Computed values

Crystal, Symmetry, Functional, Result
AlNi4V, #12, r2SCAN, shortest Ni–Al distance 2.45 angstrom; nearest-neighbour Ni–Ni distance 2.47 angstrom; shortest V–Ni distance 2.47 angstrom
MnBaTl2Br6, #14, r2SCAN+U+rVV10, shortest Mn–Br distance 2.69 angstrom; shortest Ba–Br distance 3.17 angstrom; shortest Tl–Br distance 3.22 angstrom